First-principles data

We ran ωB97X-D3(BJ) on the reactant complex of the gas-phase protolysis NiCl2 + HN(CH3)2 → Ni(N(CH3)2)Cl + HCl (triplet) and found that its length of the Ni–Cl bond that is cleaved in the reaction is 2.14 angstrom, its bond order (Mayer) of the Ni–Cl bond broken on going from reactants to products is 0.96, its length of the H–N bond that is cleaved in the reaction is 1.02 angstrom, its bond order (Mayer) of the H–N bond broken on going from reactants to products is 0.95, its r_Ni–N (bond formed during the reaction) is 2.03 angstrom and its nickel-nitrogen bond order from Mayer analysis for the bond that the reaction forms is 0.49.